Computed values

Task: estimate the r2SCAN with half a core hole result for an O atom (neighbours Ga at 1.82 Å (which has 4 O), Zn at 1.99 Å (4 O), In at 2.09 Å (5 O); 2.85 Å from the defect) at an O vacancy (charge +2; the missing O was bonded to 2 In and 1 Ga; nearest metals In at 2.2 Å, Ga at 2.9 Å, Zn at 3.2 Å, In at 3.4 Å and Ga at 3.8 Å) in amorphous In-Ga-Zn oxide (In:Ga:Zn = 2:1:1) (remark: such values missed their lab check; a learned potential made the glass).
Answer: ΔE_onset (O K-edge XAS, relative to the same atom without the defect) -0.66 eV and shift of the intensity-weighted mean energy of the O K-edge absorption vs. the same atom with the defect absent -0.05 eV

Task: estimate the binary-encounter-Bethe (BEB) theory on G0W0 levels//ωB97X-D3(BJ) result for gaseous OsH2 (name: osmium dihydride) (remark: not checked against measurements).
Answer: total electron ionization (EI) cross-section maximum 8.87 Å² and electron energy at the ionization cross section maximum 62 eV

Q: What does rev-vdW-DF2 give for an ordered monolayer of C6H6O (R-OH → RO* + ½ H2, R = phenyl) on adsorbate-free Ru(0001) surface (3.97 molecules/nm², 2 per cell) (remark: this kind of calculation missed its lab check; such tilts were far too large; a ring has leant over, and binds through its carbons)?
A: The average tail tilt angle from the surface normal is 63.5 deg.

Task: estimate the optB88-vdW//rev-vdW-DF2 result for SiCH3(ads) + H(ads) → CH4(ads) + Si(ads) on Si-terminated Mo5Si3(110) (remark: not checked against measurements).
Answer: ΔE_rxn (species adsorbed separately) 0.84 eV

Task: estimate the r2SCAN+rVV10 result for the etch step (*N)SiF3 + H2O(g) → *NH + SiF3(OH)(g) (H2O breaking the last Si-N back bond; once the site has reacted with 2 HF) on (0001) surface of β-Si3N4 terminated by F (6.0 nm⁻²) and NH (6.0 nm⁻²) (simulation cell of 1.50 nm²) (remark: not checked against measurements).
Answer: ΔE_ads prior to reaction (< 0 when bound) -0.49 eV, reaction energy from separated reactants to separated products -0.42 eV, reaction energy from separated reactants to adsorbed products -0.74 eV and energy required to desorb the volatile reaction product 0.32 eV

Q: What does DFT (PBEsol) give for the O adatom on single-layer 1T-HfS2 (remark: not checked against measurements; the adatom is metastable, as it's lower once it enters or rearranges the surface)?
A: The E_b of the adatom relative to the free atom (negative = bound) is -4.402 eV.

Task: estimate the B3LYP-D4/C-PCM result for the aqueous-phase attack of the HF2⁻ ion that cleaves the Si–N bond of Si(NH2)2(OH)-NHSiH3 (a cluster representing silicon nitride) (1 explicit waters beyond the reactants, c(etchant) = 1 mol/L, associative) (remark: this method missed its lab check; probably overstates the barrier, as another protonated group would leave first; with so few waters the barrier may be far off; ωB97M-V's Si-N barriers are far below those from measured etch rates).
Answer: Gibbs free energy at 25 °C of the upper point relative to the lower point (points taken from the ωB97M-V barrier) 63.3 kJ/mol

Q: What does BEEF-vdW on rev-vdW-DF2 geometries give for an ordered monolayer of the alcohol C8H18O (R-OH → RO* + H*, R = octyl, H* on a surface anion) on bare rutile SnO2(110) (remark: not checked against measurements; sensitive to the slab's thickness; a small difference, which magnifies errors; at one density or more, protons moved, so the layer isn't quite the equation's product)?
A: The differential reaction energy per molecule from 3.11 to 4.66 molecules/nm² (negative = favorable) is -0.4 eV.

Q: What does LC-ωPBE-D3(BJ)/SMD//B3LYP-D4 give for aqueous-phase oxidation of the Si-Si bond of Si(OH)3-Si(OH)3 (Si cluster model) by HO2⁻ (reactants plus 3 explicit H2O, etchant conc. 1 M, multistep oxidative route) (remark: this method missed its lab check; the change with temperature is unreliable)?
A: The log10 of the Eyring rate constant per bond (s⁻¹) at 80 °C and 1 M etchant is 6.1.

Q: What does r2SCAN ΔSCF on r2SCAN+rVV10 geometries give for a Co atom (bonded to 7 C, and to Zr of the surface) of intact adsorbed CoCp(CO)2 on bare, unpassivated (-111) surface of the monoclinic polymorph of ZrO2 (coverage = 0.75/nm2) (remark: not checked against measurements; less sure for a transition metal in a compound)?
A: The initial-state part of the Co 2p3/2 shift (relative to Co bonded to 7 C in gaseous CoCp(CO)2) is 0.14 eV.

Q: What does HSE06 ΔSCF on r2SCAN+rVV10 geometries give for a C atom (in CH3AlCl; bonded to 3 H and Al) of reacted AlMe2Cl (split into CH3AlCl (on O) and C2H6 (with CH3 from the slab, with no bond to the surface)) on α-cristobalite SiO2(101) with 4.9 OCH3 per nm² (coverage 0.61 per nm²) (remark: not checked against measurements; other products may be lower)?
A: The C 1s BE shift from the vapor-phase Me2AlCl value for C with bonds to 3 H and Al is -1.92 eV.

Task: estimate the r2SCAN with half a core hole result for an O atom (of a hydroxyl; neighbours In at 2.15 Å (which has 5 O), In at 2.16 Å (5 O), In at 2.33 Å (6 O); H at 0.968 Å; 0.97 Å from the defect) at interstitial H (charge +1; as a hydroxyl; nearest metals In at 2.7 Å, In at 2.7 Å, In at 2.9 Å, Zn at 3.1 Å and In at 3.1 Å) in amorphous In-Ga-Zn oxide (In:Ga:Zn = 10:1:1) (1 eV broadening, energy scale calibrated to ZnO's measured peak) (remark: not checked against measurements; a learned potential made the glass).
Answer: oxygen K-edge photoabsorption cross section at peak 1 of 3 1.19 Mb, cross section at the 2nd of 3 maxima in the O K-edge NEXAFS 0.92 Mb and oxygen K-edge X-ray absorption cross section at peak 3 of 3 0.90 Mb

Q: What does optB88-vdW//rev-vdW-DF2 give for the reaction Al(CH3)(Cp)* → Al(CH3)* + (Cp)* on Al/Cu-terminated η2-CuAl(001) (axes b < c < a) (remark: this method puts whole depositions too far uphill)?
A: The ΔE_rxn (species adsorbed separately) is -0.32 eV.

Task: estimate the hybrid DFT (HSE06) result for W at the Hf position in orthorhombic HfO2 (hafnium dioxide) [No. 29] (-3 charge state, S = 1/2, symmetry close to C1) (remark: the electron may be partly the host's own).
Answer: total spin population on the Hf atoms -0.02 electrons, total spin population on the O atoms 0.18 electrons and total spin population on the W atoms 0.85 electrons

Q: What does r2SCAN-D4/SMD//B3LYP-D4 give for the wet-etch step in which HF and H3O⁺ in water jointly break the Zr-O bond of the ZrO2 cluster model Zr(OH)2F-OZr(OH)3 (1 M pre-complexed etchant, +3 explicit H2O, new metal-ligand bond forms first) (remark: this method missed its lab check; the change with temperature is unreliable; the metal has fewer neighbors than in many solids, so may react far more easily than its film; the metal may hold too few waters; ωB97M-V's barriers on metals are below measured ones; forms with a further bridge, which can be much lower, were left out)?
A: The log₁₀(k_TST/s⁻¹) per bond (80 °C, [preassociated etchant] = 1 M) is 5.9.

Q: What does rev-vdW-DF2 give for an ordered monolayer of the phosphonic acid C4H11O3P (R-PO(OH)2 → RPO3H* + H*, R = butyl, H* on a surface anion) on uncoated RuO2(110) substrate (5.1 molecules/nm², 2 per cell) (remark: this kind of calculation missed its lab check; r2SCAN+rVV10's magnetism here may be an artefact; such tilts were far too large; not every molecule is bonded to the surface; a proton has passed between the heads, so the equation gives their average form; without spin, though the layer may be magnetic)?
A: The average tail tilt angle from the surface normal is 23.5 deg.

Task: estimate the LAK on r2SCAN geometries result for an O atom (neighbours Ga at 1.83 Å (which has 4 O), Ga at 1.87 Å (3 O), Ga at 1.95 Å (5 O); 3.24 Å from the defect) at an O vacancy holding one H (charge 0; as H on metal; the missing O was bonded to 3 Ga; nearest metals Ga at 1.9 Å, Ga at 1.9 Å, Ga at 2.5 Å, Ga at 3.3 Å and Ga at 3.5 Å) in amorphous In-Ga oxide (In:Ga = 1:5) (remark: a learned potential made the glass; this form is never the stable one in HSE06).
Answer: spin-up minus spin-down s-electron count in the atomic PAW sphere 0.006 electrons and p-electron spin moment of the atom within its PAW sphere 0.046 electrons

Q: What does optB86b-vdW on r2SCAN geometries give for Ni migration by the vacancy mechanism in Os [P63/mmc] (on Os's site, paired with a vacancy of Os) (remark: the same calculation in r2SCAN missed its lab check on differences between solutes)?
A: The activation energy of diffusion with equilibrium vacancies is 5.80 eV and the E_a for diffusion at constant c_v is 2.50 eV.

Q: What does DFT (r2SCAN) give for an O atom (bonded to 1 In, 1 Ga and 1 Zn; to 1 In, 1 Ga and 2 Zn without the defect; 3.40 Å from the defect) at interstitial H (charge -1; as a hydroxyl; nearest metals Zn at 2.2 Å, Zn at 2.4 Å, In at 2.5 Å, Zn at 2.7 Å and In at 2.7 Å) in amorphous phase of In-Ga-Zn-O with 5:1:6 cation stoichiometry (remark: such values missed their lab check; a learned potential made the glass; it may ionize in a larger cell; metals trap two of the electrons, and in HSE06 such forms are almost never as stable as charge +1)?
A: The C_Q(¹⁷O) is 5.13 MHz and the quadrupolar asymmetry is 0.40.

Task: estimate the r2SCAN+rVV10 result for an unsupported 6-cation-layer (001) slab cleaved from ferroelectric o-ZrO2 (Pca21) (polarization along c, 1×2 surface cell, positive and negative polar surfaces bearing 2 OH⁻ and 2 H⁺ respectively, Be-doped (1 on Zr sites, with 1 O vacancy, per 53 Å² cell), dopants in the surface cation layer on the negative side) (remark: not checked against measurements; sensitive to the arrangement of H; the k-mesh can miss a band edge).
Answer: ionization energy (IE) of the surface toward which the polarization points 6.70 eV, ionisation energy at the polarisation's negative face 6.12 eV, E_ea (positively polarised face) 2.66 eV, electron affinity of the negative polar surface 2.08 eV and calculated bandgap energy (counting any surface states) 4.0 eV

Q: What does DFT (r2SCAN) give for Al,Gd-codoped polar orthorhombic (Pca2_1) Hf0.5Zr0.5O2 with Al on 3.12% and Gd on 3.12% of the cation sites and compensating vacancies on 1.56% of the O sites (cell relaxed to zero stress, single Hf15Zr15AlGdO63 SQS, all units switched together through Pbcm, oxygen penetrating the cation planes) (remark: the same calculation in r2SCAN+rVV10 missed its lab check; real films switch at far lower fields)?
A: The ideal coercive field from the steepest point of the switching energy profile, forward is 14.7 MV/cm and the intrinsic coercive field for backward switching, from the steepest slope of the energy path is 14.2 MV/cm.

Q: What does DFT (r2SCAN) give for a Ga atom (bonded to 4 O; 3.33 Å from the defect) at an O vacancy holding one H (charge -1; as H on metal; the missing O was bonded to 1 In and 2 Zn; nearest metals Zn at 1.7 Å, Zn at 1.9 Å, In at 2.3 Å, Ga at 3.3 Å and Ga at 3.7 Å) in amorphous phase of In-Ga-Zn-O with 1:2:1 cation stoichiometry (remark: not checked against measurements; a learned potential made the glass; metals trap two of the electrons, and in HSE06 such forms are almost never as stable as charge +1; without the cell's charged background, about 0.2 eV higher per unit of positive charge; with the core hole its sign may differ)?
A: The Ga 1s binding energy shift without final-state effects, relative to the Ga average in the defect-free film is 0.53 eV and the ΔE_B(Ga 1s, initial state) with respect to the same site in the defect-free cell is 0.05 eV.

Q: What does DFT (r2SCAN) give for polar orthorhombic (Pca21) HfO2 with La on 6.25% of the cation sites and compensating vacancies on 1.56% of the O sites (Hf30La2O63 SQS (one configuration), (111) film strained biaxially by -1%, collective polarization reversal, o-t-o path) (remark: the same calculation in r2SCAN+rVV10 missed its lab check; the tetragonal structure is distorted; real films switch at far lower fields)?
A: The ideal coercive field from the steepest point of the switching energy profile, forward is 10.7 MV/cm and the intrinsic coercive field for backward switching, from the steepest slope of the energy path is 9.6 MV/cm.

Q: What does r2SCAN+rVV10 give for an antiparallel bilayer of CdI2-type ZnCl2 on HfS2 with its upper layer shifted 5/12 of the cell's long diagonal from AbC CbA stacking (lateral sites named A, B, C from below, anions in upper case, cations in lower case, layers strained to a common in-plane lattice, AbC AcB at 1/3) (remark: not checked against measurements)?
A: The stacking energy with respect to AbC AcB is 7.68 meV per unit cell, the vertical separation between the closest atomic planes of neighboring layers is 3.134 Å and the change in electrostatic potential from the bottom vacuum to the top vacuum is 75.9 mV.